First-principles data

[PBEsol ΔSCF on r2SCAN+rVV10 geometries] amorphous Si3N4 (NH2: 4.3 nm⁻², NH: 4.3 nm⁻²), surface Si atom (bonded to 3 N, and to O of the adsorbate; 1.8 Å below the adsorbate-free surface's top heavy atom) beside reacted 2,2,6,6-tetramethyl-3,5-heptanedione (enol) (inserted into a surface Si-N bond), at a coverage of 0.43/nm² (remark: its lab check passed, but had no case like this; one small patch, and a learned potential made the glass; the surface is metastable, as it has a lower form; other products may be lower): BE(Si 2p3/2) relative to E_vac of the surface prior to adsorption (single-line experimental calibration) = 105.47 eV, Si 2p3/2 binding energy shift relative to the substrate peak = 0.36 eV